{"compound": "WSi2 (tungsten disilicide)", "space_group": "I4/mmm, #139", "system": "0.2 at.% W-rich", "method": "PBEsol + dilute-defect thermodynamics", "remark": "the same calculation in r2SCAN missed its lab check on diffusion in compounds; may not be converged with the cell's size", "in-plane (⟂ c) effective diffusion activation energy at 300 °C, Si vacancy mechanism, including formation and migration terms [eV]": 1.38, "in-plane (⟂ c) effective diffusion activation energy at 300 °C, W vacancy mechanism, including formation and migration terms [eV]": 10.53, "Ea = E_f + Em for diffusion in the ab plane mediated by W antisite-vacancy pairs at 300 °C, effective value [eV]": 1.21, "effective activation energy of diffusion perpendicular to the c axis at 300 °C, Si interstitial mechanism, formation and migration included [eV]": 7.62}